Calculated properties

Q: What does hybrid DFT (HSE06) give for Li1 Na3 Np1 O5 [#8] (remark: doubtful: it includes the strain energy of another functional's geometry)?
A: The Na4NpO5–Li4NpO5 mixing energy (I4/m endmembers as reference) is 9.051 meV atom⁻¹.